First-principles data

Within r2SCAN+rVV10, W_4 on hydroxylated α-Al2O3(0001) (15.3 bridging OH nm⁻²) (most stable flat-lying geometry) (remark: the flat form isn't level) is found to have a shortest intracluster W–W distance of 2.29 Å, a shortest distance to a surface O atom of 2.38 Å, a cluster charge by Bader (QTAIM) partitioning of 0.26 e, a Σm_Hirshfeld over the cluster atoms (spin only) of 0.0 Bohr magnetons and an adhesion energy of the cluster to the support, without cluster relaxation energy (positive = attractive) of 2.55 eV.

Within r²SCAN, Zn on Au's site at the top of the slip by 1/6[11-2] on (111) in Au (space group Fm-3m, No. 225) (remark: not checked against measurements) is found to have a segregation energy at the site closest to the fault plane (negative = bound) of 0.003 eV, a ΔE_seg (most favorable site near the fault, negative = segregation favored) of -0.006 eV and a change in fault energy per 1% of sites, estimated for a dilute random solid solution of -1.6 mJ/m².